Be2Cd4SeTe5 in Pmm2 by PBE0@PBE => calculated band gap 2.46 eV
Hf2TiSnS8 in Cm, -3% biaxial strain parallel to (100) by PBE+D3(BJ) => longest distance from Ti to its first shell of neighbours 2.492 Å, strain normal to the (100) plane 1.492 %
magnesium niobate in Cmmm by optB88-vdW (remark: doubtful: it includes the strain energy of another functional's geometry) => energy relative to the P42/mnm order 32.72 meV/atom
CdAl in Pm-3m by DFT-LDA => density of states within about 0.2 eV of the Fermi level 0.416 states/eV per atom